First-principles data

Within B2GP-PLYP-D3(BJ)//ωB97X-D3(BJ), the gas-phase dissociative electron attachment e⁻ + SiF3(dmae) → SiF3 + dmae⁻ (dmae: 2-dimethylaminoethoxo) (remark: not checked against measurements) is found to have a thermochemical onset at 0 K of 3.81 eV.
the gas-phase dissociation Mo(iPrCp)⁻ → Mo⁻ + iPrCp was studied in ωB97M-V//ωB97X-D3(BJ) (remark: not checked against measurements), where its E_diss at 0 K equals 2.64 eV.
Within PBEsol, La4C5Cl2 in C2/m (r2SCAN-relaxed structure, b < c < a) is found to have an average Fermi velocity of 4.36 ×10⁵ m/s.
A freestanding NW (wire axis ∥ [100], D = 0.59 nm) of TiSi in Pnma (Ti6Si6 per period, 12 atoms in total) was studied in RPBE on rescaled r2SCAN geometries (remark: partly reconstructed from the ideal cut), where its calculated energy gap equals 0.12 eV.
An In atom (neighbours O at 2.11, 2.12, 2.15, 2.16, 2.21 and 2.43 Å; nearest metal Ga at 2.94 Å; 4.99 Å from the defect) at an O vacancy (charge +1; the missing O was bonded to 1 In and 2 Ga; nearest metals Ga at 1.7 Å, In at 1.9 Å, Ga at 2.6 Å, Ga at 3.3 Å and In at 3.4 Å) in amorphous oxide of In and Ga in the atomic ratio 1:1 was studied in HSE06 on r2SCAN geometries (remark: a learned potential made the glass; this form is never the stable one in HSE06), where its s-like net spin within the atom's PAW radius equals 0.002 electrons, its l = 1 projected spin population in the atom's PAW augmentation sphere equals 0.001 electrons and its d-orbital spin population in the atom's PAW sphere equals 0.001 electrons.
Within LAK on r2SCAN geometries, a Zn atom (neighbours O at 1.94, 1.96 and 1.97 Å; nearest metal Zn at 2.67 Å; 1.73 Å from the defect) at an O vacancy (charge +1; the missing O was bonded to 4 Zn; nearest metals Zn at 1.7 Å, Zn at 1.7 Å, Zn at 2.2 Å, Zn at 3.2 Å and Zn at 3.3 Å) in amorphous Ga-Zn oxide (Ga:Zn = 1:2) (remark: not checked against measurements; a learned potential made the glass; the structure isn't a minimum in HSE06; the isotropic part lacks core polarization; this form is never the stable one in HSE06) is found to have an isotropic ⁶⁷Zn hyperfine coupling constant of 238 MHz, a principal value of A(⁶⁷Zn) with the smallest magnitude of 224 MHz, an intermediate-magnitude principal component of the zinc-67 hyperfine interaction of 228 MHz and a largest-magnitude principal component of the zinc-67 hyperfine interaction of 262 MHz.
the gas-phase dissociative ionization e⁻ + YHEt2 → YEt2⁺ + H + 2 e⁻ was studied in B2GP-PLYP-D3(BJ)//ωB97X-D3(BJ) (remark: not checked against measurements), where its thermochemical onset at 0 K equals 8.17 eV.
Within r2SCAN, V solute atom at an Ru lattice site near the I1 SF on (0001) of Ru in P6_3/mmc is found to have a QTAIM charge of V in the site adjacent to the fault plane of 1.16 e, a shortest interatomic distance from V at the site adjacent to the fault plane (closest site) of 2.655 Å, a QTAIM charge of V at a site remote from the fault of 1.17 e, a V nearest-neighbour distance far from the fault plane of 2.62 Å and a relaxation volume Ω_rel in the bulk-like region distant from the fault of -0.4 Å3.
An O atom (bonded to 2 In and 1 Ga; 3.74 Å from the defect) at interstitial H (charge -1; as a hydroxyl; nearest metals In at 2.4 Å, In at 2.5 Å, Zn at 2.6 Å, Zn at 2.8 Å and Ga at 3.1 Å) in a-InGaZnO4 at a low density of 5.24 g/cm³ was studied in r2SCAN (remark: such values missed their lab check; a learned potential made the glass; metals trap two of the electrons, and in HSE06 such forms are almost never as stable as charge +1; includes a lasting rearrangement of the glass), where its ¹⁷O quadrupole coupling C_Q (eQV_zz/h) equals 5.89 MHz and its asymmetry ηQ of the quadrupole coupling tensor equals 0.32.
Within HSE06, Zn on C's site in 4H-SiC in P63mc (on the 2b site with 4 Si neighbours at a mean 1.88 Å, with the pure elements as reservoirs) (remark: not checked against measurements) is found to have a defect formation energy at the valence band maximum (q = 0) of 7.61 eV, a defect formation energy at the valence band maximum (q = -1) of 9.87 eV and a defect formation energy at the valence band maximum (q = -2) of 12.62 eV.
gaseous Al(iPr)Cl2⁺ (doublet, cation of: dichloro(isopropyl)aluminium) was studied in ωB97X-D3(BJ), where its distance from the aluminum centre to a ligand carbon atom equals 2.133 Å, its distance from the aluminum centre to a ligand chlorine atom equals 2.031 Å, its θ(C–Al–Cl) equals 111 deg and its chlorine–aluminum–chlorine angle equals 138 deg.
Within r2SCAN with half a core hole, an O atom (of a hydroxyl; neighbours In at 2.15 Å (which has 6 O), In at 2.18 Å (6 O), In at 2.54 Å (6 O); H at 0.993 Å; 0.99 Å from the defect) at interstitial H (charge +1; as a hydroxyl; nearest metals In at 2.6 Å, Zn at 2.6 Å, In at 2.7 Å, In at 2.9 Å and In at 3.0 Å) in amorphous oxide of In and Zn in the atomic ratio 1:1 (1 eV broadening, energies calibrated against the measured ZnO peak) (remark: not checked against measurements; a learned potential made the glass; includes a lasting rearrangement of the glass) is found to have a σ_peak (O K-edge absorption, 1st of 4 peaks) of 0.89 Mb, a cross section at the 2nd of 4 maxima in the O K-edge NEXAFS of 0.78 Mb, an O K-edge XANES peak cross-section (peak 3 of 4) of 0.91 Mb and an O K-edge absorption cross section at the 4th of 4 peaks of 1.04 Mb.
CH3NC(CH2)NCH3 adsorbed on Si-terminated MnP-type RhSi(011) (axes b < a < c) was studied in RPBE//rev-vdW-DF2 (remark: the same calculation in rev-vdW-DF2 missed its lab check), where its E_form (ref. CH4(g), NH3(g), H2(g)) equals 5.68 eV.
Within r2SCAN on r2SCAN+rVV10 geometries, the reaction Si-CH3 + H2 → Si-H + CH4 of one molecule with one Si-CH3 bond in organosilicate glass (SiCOH) with CH3/Si = 2/3 (Si27C18O45H54 model) (attack at the Si of one SiO3C1 unit, 1.83 Å bond picked for low saddle-point energy, leaving C attached to 3 H and 1 Si at 110°, 111° and 113° to this bond) (remark: not checked against measurements; the glass is a bond-switching model) is found to have a relative energy ΔE of the reactant complex (free gas + empty glass = 0) of 0.04 eV.
A F interstitial (F(i)) in baddeleyite (ZrO2) (total magnetic moment 2 μB for q = +1 and 1 μB for q = 0, metastable configuration at q = 0) was studied in HSE06 (remark: the same atoms are lower as another defect; from an extrapolated curve; such values missed their lab check), where its relaxation energy in charge state +1, from the equilibrium geometry of charge state 0 equals 1.20 eV and its HR factor, q = +1, starting at the q = 0 geometry equals 32.
Within HSE06, S on Si's site next to a vacancy of Si in diamond cubic Si in Fd-3m (charge -1, spin 1/2, about Cs symmetry, nucleus: Si with 3 Si at 2.36 to 2.43 Å, with the most spin, mean of 2 alike) (remark: sensitive to the k-mesh; rough, as it's sensitive to the k-mesh; the isotropic part lacks core polarization) is found to have an eigenvalue of A(²⁹Si) closest to zero of -494 MHz, an intermediate-magnitude principal value of the ²⁹Si hyperfine tensor of -500 MHz and a ²⁹Si principal hyperfine coupling constant of largest magnitude of -557 MHz.
An O atom (neighbours In at 2.11 Å (which has 5 O), In at 2.13 Å (6 O), In at 2.26 Å (7 O), In at 2.31 Å (6 O); 2.81 Å from the defect) at an O vacancy (charge +1; the missing O was bonded to 3 In; nearest metals In at 2.0 Å, In at 2.1 Å, In at 2.3 Å, In at 3.3 Å and Ga at 3.6 Å) in amorphous In-Ga-Zn oxide (In:Ga:Zn = 3:1:1) was studied in r2SCAN (remark: a learned potential made the glass; it may ionize in a larger cell; this form is never the stable one in HSE06), where its s-like net spin within the atom's PAW radius equals 0.003 electrons and its l = 1 projected spin population in the atom's PAW augmentation sphere equals 0.024 electrons.
the gas-phase reaction Zr(CH2tBu)Cl3 → ZrCl3 + CH2tBu was studied in a collision-limit estimate on ωB97M(2)//PBE0-D3(BJ) (remark: not checked against measurements), where its log10 of the upper-bound first-order rate constant (s⁻¹) in the high-pressure limit at 200 °C equals -11.7, its log10 of the upper-bound first-order rate constant (s⁻¹) in the high-pressure limit at 300 °C equals -6.2 and its log10 of the upper-bound first-order rate constant (s⁻¹) in the high-pressure limit at 400 °C equals -2.3.
Within LC-ωPBE, a Si dangling bond (backed by two Si and one Ge, a model of the Pb1 centre) near the interface of SiO2 on fully strained Si0.75Ge0.25(001) (a∥ = a_Si) (1.0 Å into the Si0.75Ge0.25 from interface 1, total charge 0, reaction: Si• + HF → Si-F + H) (remark: one path at one site in one model; a route with other bond changes is lower; an end point may not be fully relaxed; more than one step, with one saddle converged; not checked against measurements) is found to have an energy of the transition state relative to the final state of 1.65 eV.
an isolated H⁰–Ir⁰ atom pair (state: lowest found, energy reference: free atoms) was studied in scalar-relativistic PBE0 (remark: not checked against measurements), where its interaction energy at a separation of 0.07 Å equals 8346.3 eV, its interaction energy at a separation of 0.1 Å equals 4749.9 eV, its interaction energy at a separation of 0.125 Å equals 3247.7 eV, its interaction energy at a separation of 0.15 Å equals 2320.8 eV, its interaction energy at a separation of 0.2 Å equals 1287.4 eV and its interaction energy at a separation of 0.25 Å equals 783.1 eV.
Within transition-state theory on ωB97M-V//r2SCAN+rVV10, the ligand transfer F* + Ga(CH3)3 → CH3* + GaF(CH3)2, which hands CH3 to a top Hf atom (originally bonded to 5 F and 3 O) on fluorinated monoclinic HfO2(-111), with 18.3 F per nm² (1.31 nm² cell) (remark: r2SCAN+rVV10 missed its lab check on barriers; a lower path may exist; the products lie above the transition state; the starting site has a lower form; the surface is metastable, as it has a lower form) is found to have a log10 of the pseudo-first-order rate constant in s⁻¹ per free site, from the gas at 1 Torr and 150 °C of -3.2, a log10 of the pseudo-first-order rate constant in s⁻¹ per free site, from the gas at 1 Torr and 250 °C of -2.7, a log10 of the pseudo-first-order rate constant in s⁻¹ per free site, from the gas at 1 Torr and 350 °C of -2.4, a log10 k_ads→TS (s⁻¹) at 150 °C, adsorbed state as reactant of 2.4, a log10 k_ads→TS (s⁻¹) at 250 °C, adsorbed state as reactant of 4.0 and a log10 k_ads→TS (s⁻¹) at 350 °C, adsorbed state as reactant of 5.2.
Within CCSD(T)//ωB97X-D3(BJ), the gas-phase dissociative electron attachment e⁻ + Si(NH2)(OMe)2 → Si(OMe)2 + NH2⁻ (remark: not checked against measurements) is found to have a thermochemical onset at 0 K of 1.70 eV.
Within r2SCAN with semicore states, an O atom (bonded to 3 Ga at 1.82 to 2.04 Å) in amorphous Ga-Zn oxide (Ga:Zn = 5:1) (defect-free, quenched sample 2) (remark: such values missed their lab check; a learned potential made the glass) is found to have a ¹⁷O quadrupole coupling C_Q (eQV_zz/h) of 3.66 MHz.
Within DD-r2SCAN, a P-for-N substitution (P(N)) in beta-Si3N4 (N site in a shell of 3 Si, mean radius 1.73 Å, charge states +1 and 0 with net moments of 1 μB and 0 μB respectively, the 0 state being metastable) (remark: one charge is never the lowest (negative U); such barriers missed their lab check, and real ones can be far lower) is found to have a classical hole capture barrier at charge 0 from the configuration coordinate diagram of 1.30 eV and a Marcus barrier for hole capture in charge state 0 of 0.99 eV.